Q: What does HSE give for a neutral Ti-on-Al antisite in LaTiAlGe2 in I-4m2 (25-atom cell)?
A: The near-Fermi-level density of states (DOS, window half-width ≈ 0.4 eV) is 0.513 states/eV per atom.

Task: estimate the r²SCAN result for a neutral Mo vacancy defect (Vac_Mo) (next to 6 Nb and 2 Ti) in TiNb5Mo6 in No. 71 (simulation box of 24 atoms).
Answer: near-Fermi-level density of states (DOS, window half-width ≈ 0.4 eV) 0.919 states/eV per atom

Task: estimate the mBEEF result for Y2GaSnGe in No. 11.
Answer: near-Fermi-level density of states (DOS, window half-width ≈ 0.4 eV) 0.491 states/eV per atom

Task: estimate the HSE result for Br incorporated on the S sublattice (Br_S) (6-fold site) in Nb3S4 in No. 176 (6.25% Br substitution).
Answer: near-Fermi-level density of states (DOS, window half-width ≈ 0.4 eV) 0.295 states/eV per atom

Task: estimate the GGA-PBEsol result for Ag substituting for Ni (site 3 of 3) in Ca2IrNi4Sb3 in C222 (1 in 12).
Answer: near-Fermi-level density of states (DOS, window half-width ≈ 0.4 eV) 0.776 states/eV per atom

Task: estimate the r2SCAN+rVV10 result for ditantalum silicide (Ta2Si) in No. 62.
Answer: near-Fermi-level density of states (DOS, window half-width ≈ 0.4 eV) 0.330 states/eV per atom

Task: estimate the mBEEF result for a neutral Sc vacancy in MgSc2Au4Al in R-3m (32-atom cell).
Answer: near-Fermi-level density of states (DOS, window half-width ≈ 0.4 eV) 0.433 states/eV per atom

Q: What does HSE12s give for TaNbMoRh in No. 216?
A: The near-Fermi-level density of states (DOS, window half-width ≈ 0.4 eV) is 0.747 states/eV per atom.

Task: estimate the HSE result for Mg incorporated on the In sublattice (Mg_In) (next to 4 In and 8 Zr) in Zr5In3 in No. 65 (8.33% Mg substitution).
Answer: near-Fermi-level density of states (DOS, window half-width ≈ 0.4 eV) 0.676 states/eV per atom

Task: estimate the WC result for CdB2 in No. 191.
Answer: near-Fermi-level density of states (DOS, window half-width ≈ 0.4 eV) 0.243 states/eV per atom

Q: What does GAM give for Zr4AlGe7 in C2?
A: The near-Fermi-level density of states (DOS, window half-width ≈ 0.4 eV) is 0.231 states/eV per atom.

Task: estimate the r²SCAN result for ZrMo3C2N2 in No. 12.
Answer: near-Fermi-level density of states (DOS, window half-width ≈ 0.4 eV) 0.283 states/eV per atom

Task: estimate the WC result for ZrTa2Ge6 in No. 21.
Answer: near-Fermi-level density of states (DOS, window half-width ≈ 0.4 eV) 0.284 states/eV per atom

Task: estimate the rVV10 result for Cr incorporated on the Pt sublattice (Cr_Pt) in NbSnPtS6 in No. 156 (1 in every 4 substituted).
Answer: near-Fermi-level density of states (DOS, window half-width ≈ 0.4 eV) 0.401 states/eV per atom, spin polarisation of the electronic states near the Fermi level 16.49 %, net spin magnetization integrated over the cell 2.618 μB and maximum atom-resolved spin moment 2.484 μB

Task: estimate the r²SCAN result for Y4Ru3In in No. 123.
Answer: near-Fermi-level density of states (DOS, window half-width ≈ 0.4 eV) 0.525 states/eV per atom

Q: What does r²SCAN give for Sr3MgPd3 in Cmcm?
A: The near-Fermi-level density of states (DOS, window half-width ≈ 0.4 eV) is 0.422 states/eV per atom, the G_VRH is 21.68 GPa, the Young's modulus E in the Hill approximation is 56.28 GPa, the Poisson's ratio νH in the Hill approximation is 0.298, the aggregate compressional wave velocity VP is 3.704 km/s and the transverse elastic wave velocity in the polycrystal is 1.988 km/s.